Computed values

- vacancy-compensated Ca-doped wurtzite GaN (Ca on 18.8% of cation sites, vacancies on 6.25% of N sites), stress-free, Ga<sub>39</sub>Ca<sub>9</sub>N<sub>45</sub> SQS supercell, one configuration: DFT-LDA (remark: not checked against measurements; the gap is narrow, which makes responses unsure) c-axis longitudinal speed of sound under open-circuit conditions 6.85 km s⁻¹
- wurtzite-structure ZnO with 12.5% cation-site occupancy by yttrium and 6.25% charge-compensating metal-site vacancies, stress-free, Zn<sub>39</sub>Y<sub>6</sub>O<sub>48</sub> SQS supercell, one configuration: r²SCAN+rVV10 (remark: not checked against measurements) c-axis longitudinal speed of sound under open-circuit conditions 6.09 km s⁻¹
- wurtzite GaN with Mg on 12.5% of the cation sites and W on 4.17% of the cation sites, stress-free, one quasi-random Ga40Mg6W2N48 cell: DFT (PBEsol) (remark: not checked against measurements) c-axis longitudinal speed of sound under open-circuit conditions 7.30 km s⁻¹
- Ca-doped wurtzite ZnO with Ca on 25% of cation sites, (0001) film, in-plane biaxial strain -2%, a single quasi-random Zn<sub>36</sub>Ca<sub>12</sub>O<sub>48</sub> configuration: r²SCAN+rVV10 (remark: not checked against measurements) c-axis longitudinal speed of sound under open-circuit conditions 6.19 km s⁻¹
- wurtzite GaN with Be on 4.17% of the cation sites and Zr on 4.17% of the cation sites, stress-free, one quasi-random Ga44Be2Zr2N48 cell: r²SCAN+rVV10 (remark: not checked against measurements) c-axis longitudinal speed of sound under open-circuit conditions 7.99 km s⁻¹
- w-Al<sub>0.67</sub>Sc<sub>0.33</sub>N with 8.33% As on the anion sublattice, stress-free, Al<sub>32</sub>Sc<sub>16</sub>N<sub>44</sub>As<sub>4</sub> SQS supercell, one configuration: DFT-LDA c-axis longitudinal speed of sound under open-circuit conditions 8.53 km s⁻¹
- wurtzite-structure ZnO with 2.08% cation-site occupancy by zirconium and 2.08% charge-compensating metal-site vacancies, stress-free, Zn<sub>46</sub>ZrO<sub>48</sub> SQS supercell, one configuration: r²SCAN+rVV10 (remark: not checked against measurements) c-axis longitudinal speed of sound under open-circuit conditions 6.21 km s⁻¹